DFT results

Compound	Symmetry	Method	Electron effective mass m* [m0]	experiment
Ba2ZnBiP	P21/m	r²SCAN+rVV10	0.58	-
KO<sub>2</sub> (potassium superoxide)	C2/c	r²SCAN	25.00	-
RbLiGeF<sub>6</sub>	P312	r²SCAN	0.68	-
Ta<sub>2</sub>NiRuSn<sub>2</sub>	I-42d	r²SCAN	0.75	-
Li2FeCrO4	P-1	r²SCAN+U	14.00	-
Cu<sub>6</sub>GeMoS<sub>8</sub>	F-43m	r²SCAN	0.95	-
TlBi3O4Br2	Amm2	r²SCAN	0.37	-
RbBaMnS<sub>4</sub>	P2<sub>1</sub>/m	r²SCAN+rVV10	1.00	-
Li<sub>2</sub>SrUTe<sub>4</sub>	P2/m	r²SCAN+rVV10	2.70	-
Sc<sub>2</sub>P<sub>3</sub>N<sub>7</sub>	P-42<sub>1</sub>m	r²SCAN	1.30	-
Li<sub>2</sub>CoSnO<sub>4</sub>	C2	r²SCAN+U	0.43	-
Sb<sub>2</sub>SiTe<sub>4</sub>	R-3m	r²SCAN+rVV10	0.15	-
rhombohedral ErNd3Rb4O8	R-3m	r²SCAN	0.64	-
Fr<sub>2</sub>LiBr<sub>3</sub>	Cmcm	r²SCAN+rVV10	0.33	-
Nb3TeI4Cl3	P3m1	r²SCAN+rVV10	2.40	-
BiScCl6	C2	r²SCAN+rVV10	17.00	-
SrInAlS<sub>4</sub>	Cmcm	r²SCAN+rVV10	0.31	-
Bi2Te3	Fmm2	r²SCAN+rVV10	0.14	Bi2Te3 (tetradymite, R-3m): electron mass 0.58 m_e (density-of-states)
tetragonal OsCs2I2Cl4	I4/mmm	r²SCAN+rVV10	6.10	-
LaCrWO6	P-31c	r²SCAN+U	4.50	-
RbNaZrS<sub>3</sub>	C2/c	r²SCAN+rVV10	1.70	-
KNaHgSe<sub>2</sub>	P2/c	r²SCAN+rVV10	0.37	-
KFe<sub>4</sub>(PO<sub>4</sub>)<sub>3</sub>	P2<sub>1</sub>/c	r²SCAN+U	21.00	-
Gd4N2S3	C2/m	r²SCAN	1.10	-